First-principles data

Task: estimate the PBEsol (partly with r2SCAN force constants) + T-matrix and Boltzmann transport result for a tungsten dopant on a carbon site in zinc blende SiC (charge +2, W relaxed off the site, no free-carrier scattering, 1e20 defects/cm³) (remark: the same calculation in r2SCAN missed its lab check on dopants that give free carriers; the defect's scattering is probably a little low; may not be converged in the phonon mesh; from a small supercell, whose images affect the defect strongly).
Answer: relative decrease in lattice thermal conductivity κL at 300 K 75 % and added lattice thermal resistivity Δ(1/κL) at 300 K 6.3 m K/kW

Task: estimate the HSE06 (partly with r2SCAN force constants) + T-matrix and Boltzmann transport result for a silicon dopant on an aluminum site in w-AlN (charge +1, no free-carrier scattering, 1e20 defects/cm³, averaged over directions) (remark: the same calculation in r2SCAN missed its lab check on dopants that give free carriers; the defect's scattering is probably a little low).
Answer: relative decrease in lattice thermal conductivity κL at 300 K 11 % and added lattice thermal resistivity Δ(1/κL) at 300 K 0.36 m K/kW

Q: What does r2SCAN + T-matrix and Boltzmann transport give for an iron dopant on a tin site in rutile SnO2 (P4_2/mnm) (charge +1, 3 unpaired electrons, no free-carrier scattering, 1e20 defects/cm³, averaged over directions) (remark: this method missed its lab check on dopants that give free carriers; the defect's scattering is probably a little low; leaves out scattering by the defect's spin or reorientation; the change in the bonds probably reaches beyond the atoms calculated)?
A: The relative decrease in lattice thermal conductivity κL at 300 K is 20 % and the added lattice thermal resistivity Δ(1/κL) at 300 K is 5.2 m K/kW.

Q: What does r2SCAN + T-matrix and Boltzmann transport give for a fluorine dopant on a phosphorus site in 3C-GaP (charge +2, F relaxed off the site, no free-carrier scattering, 1e20 defects/cm³) (remark: this method missed its lab check on dopants that give free carriers; the defect's scattering is probably a little low)?
A: The relative decrease in lattice thermal conductivity κL at 300 K is 72 % and the added lattice thermal resistivity Δ(1/κL) at 300 K is 25 m K/kW.

Q: What does PBEsol (partly with r2SCAN force constants) + T-matrix and Boltzmann transport give for Si on Sb's site in zinc-blende GaSb (F-43m) (charge -1, no free-carrier scattering, 1e20 defects/cm³) (remark: the same calculation in r2SCAN missed its lab check on dopants that give free carriers; the defect's scattering is probably a little low; the host's gap nearly or wholly closes in this functional)?
A: The relative decrease in lattice thermal conductivity κL at 300 K is 26 % and the added lattice thermal resistivity Δ(1/κL) at 300 K is 12 m K/kW.

Q: What does PBEsol (partly with r2SCAN force constants) + T-matrix and Boltzmann transport give for interstitial nickel in diamond-cubic Ge (Fd-3m) (neutral, 1e20 defects/cm³) (remark: the same calculation in r2SCAN missed its lab check; the host's gap nearly or wholly closes in this functional; rough, as an atom is too loosely held to be harmonic; sensitive to a small gap between the defect's levels)?
A: The relative decrease in lattice thermal conductivity κL at 300 K is 30 % and the added lattice thermal resistivity Δ(1/κL) at 300 K is 8.5 m K/kW.

Q: What does r2SCAN + T-matrix and Boltzmann transport give for interstitial zinc in wurtzite GaN (charge +2, no free-carrier scattering, 1e20 defects/cm³, averaged over directions) (remark: this method missed its lab check on dopants that give free carriers; the defect's scattering is probably a little low)?
A: The relative decrease in lattice thermal conductivity κL at 300 K is 59 % and the added lattice thermal resistivity Δ(1/κL) at 300 K is 5.9 m K/kW.

Task: estimate the PBEsol (partly with r2SCAN force constants) + T-matrix and Boltzmann transport result for a sulfur dopant on a phosphorus site in cubic InP (F-43m) (charge +1, no free-carrier scattering, 1e20 defects/cm³) (remark: the same calculation in r2SCAN missed its lab check on dopants that give free carriers; the defect's scattering is probably a little low).
Answer: relative decrease in lattice thermal conductivity κL at 300 K 26 % and added lattice thermal resistivity Δ(1/κL) at 300 K 6.7 m K/kW

Q: What does r2SCAN + T-matrix and Boltzmann transport give for a hafnium dopant on a germanium site in zinc blende Ge0.5Si0.5 (F-43m) (ordered model, neutral, Hf relaxed off the site, 1e20 defects/cm³) (remark: this method missed its lab check; the real, disordered material conducts heat much less well)?
A: The relative decrease in lattice thermal conductivity κL at 300 K is 78 % and the added lattice thermal resistivity Δ(1/κL) at 300 K is 28 m K/kW.

Q: What does HSE06 (partly with r2SCAN force constants) + T-matrix and Boltzmann transport give for Pt on Al's site in α-Al2O3 (R-3c) (charge +1, no free-carrier scattering, 1e20 defects/cm³, averaged over directions) (remark: the same calculation in r2SCAN missed its lab check on dopants that give free carriers; the defect's scattering is probably a little low)?
A: The relative decrease in lattice thermal conductivity κL at 300 K is 34 % and the added lattice thermal resistivity Δ(1/κL) at 300 K is 14 m K/kW.

Q: What does PBEsol (partly with r2SCAN force constants) + T-matrix and Boltzmann transport give for a phosphorus dopant on an indium site in zinc blende InAs (charge +2, no free-carrier scattering, 1e20 defects/cm³) (remark: the same calculation in r2SCAN missed its lab check on dopants that give free carriers; the defect's scattering is probably a little low; the host's gap nearly or wholly closes in this functional)?
A: The relative decrease in lattice thermal conductivity κL at 300 K is 32 % and the added lattice thermal resistivity Δ(1/κL) at 300 K is 23 m K/kW.

Q: What does HSE06 (partly with r2SCAN force constants) + T-matrix and Boltzmann transport give for a nitrogen dopant on an oxygen site in beta-Ga2O3 (C2/m) (threefold (two tetrahedral Ga neighbors) O site, charge +1, N relaxed off the site, no free-carrier scattering, 1e20 defects/cm³, averaged over directions) (remark: the same calculation in r2SCAN missed its lab check on dopants that give free carriers; the defect's scattering is probably a little low; probably a little high, from the phonon mesh)?
A: The relative decrease in lattice thermal conductivity κL at 300 K is 9.3 % and the added lattice thermal resistivity Δ(1/κL) at 300 K is 6.3 m K/kW.